DFT results

DFT (PBEsol) predicts that TiRu4In (F-43m) has a density of electronic states g(E) within roughly 0.2 eV on either side of the Fermi level of 1.119 states/eV per atom, a Hill-averaged shear modulus GH of 59.57 GPa, a Hill-averaged Young's modulus of 164.5 GPa, a C11 of 285.2 GPa, a C12 of 203.1 GPa and a C44 of 76.43 GPa.

r2SCAN+SOC gives Au2CuSn4 (R-3m) (on the lattice of Au2AgSn4) a density of electronic states g(E) within roughly 0.2 eV on either side of the Fermi level of 0.396 states/eV per atom.